Simulation summary

SiH₄(ads) on CoSi₂(111) with Si termination; RPBE//rev-vdW-DF2 (remark: the same calculation in rev-vdW-DF2 missed its lab check; an adsorbed state has a lower form, perhaps behind a barrier); adsorption energy (negative if bound): 0.09 eV
CH₃C(NH)NH₂ on Co(0001); RPBE//rev-vdW-DF2 (remark: the same calculation in rev-vdW-DF2 missed its lab check); adsorption energy (negative if bound): -0.16 eV; formation energy (against CH4(g), NH3(g) and H2(g)): 3.03 eV
Bi(OtBu)3 adsorbed on hydroxylated α-Al2O3(0001), with 15.3 bridging OH per nm², 0.73 intact molecules per nm²; RPBE-D3//r2SCAN+rVV10 (remark: not checked against measurements); adsorption energy (negative if bound): -1.79 eV
Hf(OMe)4 adsorbed on Ru(0001), with a quarter layer of O in hcp hollows (2×2), 0.99 intact molecules per nm²; rev-vdW-DF2 (remark: not checked against measurements; counts from the monomer, though the vapour can be largely dimers); adsorption energy (negative if bound): -2.41 eV
NH3 adsorbed on amorphous Si3N4 with 4.3 NH2 and 4.3 NH per nm², coverage 0.86 per nm², intact; RPBE-D3//r2SCAN+rVV10 (remark: not checked against measurements; one small patch, and a learned potential made the glass; the surface is metastable, as it has a lower form); adsorption energy (negative if bound): -0.53 eV
Me2AlCl on bare ZrN(100), 0.73 intact molecules per nm²; r2SCAN+rVV10 (remark: this method missed its lab check; counts from the monomer, though the vapour can be largely dimers); adsorption energy (negative if bound): -2.92 eV
EtOH adsorbed on hydroxylated monoclinic ZrO2(-111), with 4.5 bridging OH per nm², coverage 0.75 per nm², intact; RPBE-D3//r2SCAN+rVV10 (remark: not checked against measurements; a bond of the surface opens); adsorption energy (negative if bound): -1.15 eV
TiCl₄ adsorbed on fluorinated β-Ga₂O₃(010) with 2.9 terminal and 8.7 bridging F per nm², 0.73 intact molecules per nm²; RPA+rSE@PBEsol//r2SCAN+rVV10 (remark: not checked against measurements; the surface is metastable, as it has a lower form); adsorption energy (negative if bound): -1.55 eV
NH₂/r-TiO₂(110) (clean), 0.87 intact molecules per nm²; ωB97M-V//r2SCAN+rVV10 (remark: not checked against measurements; depends on the slab's thickness); adsorption energy (negative if bound): -1.23 eV
H₂O on the Si-terminated C49-TiSi₂(021) surface (a < c < b); rev-vdW-DF2 (remark: this method missed its lab check); adsorption energy (negative if bound): -0.40 eV
CH₄ adsorption complex on an isolated two-dimensional MoS₂ single layer, 0.72 intact molecules per nm²; RPA+rSE@PBEsol//r2SCAN+rVV10 (remark: not checked against measurements); adsorption energy (negative if bound): -0.11 eV
AlEt3 adsorbed on bare Si0.5Ge0.5(100), with buckled dimers (p(2×2)), 0.82 intact molecules per nm²; rev-vdW-DF2//r2SCAN+rVV10 (remark: the same calculation in r2SCAN+rVV10 missed its lab check; one random arrangement of the alloy; counts from the monomer, though the vapour can be largely dimers; at best metastable, as a reacted form is lower in r2SCAN+rVV10); adsorption energy (negative if bound): -1.17 eV
AlH₂I on Mo(110); r2SCAN+rVV10//rev-vdW-DF2 (remark: the same calculation in rev-vdW-DF2 missed its lab check; a bond is so stretched that an adsorbate may be little more than its pieces); adsorption energy (negative if bound): -4.12 eV; formation energy (against Al(s), HI(g) and H2(g)): -4.10 eV
SnCl₄ on an amorphous SiO₂ film surface with [OH] = 4.1 nm⁻², 0.69 intact molecules per nm²; HSE06-D3//r2SCAN+rVV10 (remark: the same calculation in r2SCAN+rVV10 missed its lab check; one small patch, and a learned potential made the glass; the surface is metastable, as it has a lower form); adsorption energy (negative if bound): -0.83 eV
CF₂ adsorption on fluorinated rutile-phase SnO₂(110) (4.7 F_t and 4.7 F_br per nm²), 0.78 intact molecules per nm²; ωB97M-V//r2SCAN+rVV10 (remark: not checked against measurements; depends on the slab's thickness; at best metastable, as a reacted form is lower in r2SCAN+rVV10; a bond of the surface opens); adsorption energy (negative if bound): -0.57 eV
(2,4-dimethylpentadienyl)(ethylcyclopentadienyl)ruthenium adsorbed on 4H-SiC(0001), with one OH on each top Si atom, 1.02 intact molecules per nm²; ωB97M-V//r2SCAN+rVV10 (remark: not checked against measurements; an idealized termination); adsorption energy (negative if bound): -0.87 eV
NbCl₃(ads) on NbSi₂(101̄2) with Si termination; optB88-vdW//rev-vdW-DF2 (remark: the same calculation in rev-vdW-DF2 missed its lab check; the surface itself rearranges); adsorption energy (negative if bound): -4.24 eV; formation energy (against Nb(s), HCl(g) and H2(g)): -4.75 eV
Ta(NMe2)5 adsorbed on hydroxylated monoclinic HfO2(-111), with 2.3 terminal OH, 2.3 bridging OH and 2.3 H2O per nm², 0.76 intact molecules per nm²; ωB97M-V//r2SCAN+rVV10 (remark: not checked against measurements); adsorption energy (negative if bound): -1.00 eV
HfF₄ adsorbed on W(110)-(2×1)-O with 0.5 ML O in threefold hollows, 0.88 intact molecules per nm²; r2SCAN+rVV10 (remark: not checked against measurements); adsorption energy (negative if bound): -1.68 eV
SiCl3N(CH3)2 adsorbed on Si-terminated ZrSi2(021) (axes c < a < b); rev-vdW-DF2 (remark: this method missed its lab check); adsorption energy (negative if bound): -0.68 eV; formation energy (against CH4(g), NH3(g), SiH4(g), HCl(g) and H2(g)): -1.77 eV
cyclo-CH(CH₂CH₃)CH₂CH₂CH₂CH₂ adsorbed on Ir(111); optB88-vdW//rev-vdW-DF2 (remark: the same calculation in rev-vdW-DF2 missed its lab check); adsorption energy (negative if bound): -0.97 eV; formation energy (against CH4(g) and H2(g)): 3.68 eV
CH₃C(CH₃)NCCH adsorbate on the Co/Si-terminated CoSi(100) facet; r2SCAN+rVV10//rev-vdW-DF2 (remark: the same calculation in rev-vdW-DF2 missed its lab check; the slab's lower magnetic state isn't used); adsorption energy (negative if bound): -2.85 eV; formation energy (against CH4(g), NH3(g) and H2(g)): 5.94 eV
tricarbonyl(1,3-cyclohexadiene)ruthenium adsorbed on amorphous Si2N2O with 1.7 NH2, 3.4 OH and 3.4 NH per nm², coverage 0.85 per nm², intact; rev-vdW-DF2//r2SCAN+rVV10 (remark: not checked against measurements; one small patch, and a learned potential made the glass; the surface is metastable, as it has a lower form); adsorption energy (negative if bound): -0.71 eV
AlH3(N(CH3)3) adsorbed on Al/Ni-terminated NiAl(110) precovered with 1.2 iPr-amd per nm², 1.64 nm² cell, iPr-amd: N,N'-diisopropylacetamidinate; optB88-vdW//rev-vdW-DF2 (remark: the same calculation in rev-vdW-DF2 missed its lab check on clean surfaces); adsorption energy (negative if bound): -1.68 eV